Computed values

| Compound | Space group | Method | Effective mass of electrons [m0] |
|---|---|---|---|
| Co$_{3}$F$_{8}$Zn | C222, No. 21 | r2SCAN+U | 7.40 |
| IrS$_{4}$Ta | Pmn2$_{1}$, No. 31 | r2SCAN+rVV10 | 1.10 |
| Ca$_{2}$Na$_{3}$S$_{6}$U | C2/m, No. 12 | r²SCAN | 8.70 |
| C$_{13}$H$_{10}$FNO | P$\bar{1}$, No. 2 | r2SCAN+rVV10 | 7.70 |